Calculated properties

crystal & space group & system & method & result \\
\hline
Pd5Ag2Sb & I4/mmm & - & OFR2 & N(E) within ~0.2 eV of E$_F$ 0.442 states/eV per atom \\
Ta$_2$Te$_3$ & C2/m, No. 12 & (001) in-plane biaxial strain of -1% & rev-vdW-DF2 & N(E) within ~0.2 eV of E$_F$ 0.482 states/eV per atom; elastic strain energy 1.626 meV per atom; mean in-plane normal stress in the tension-positive convention -0.975 GPa \\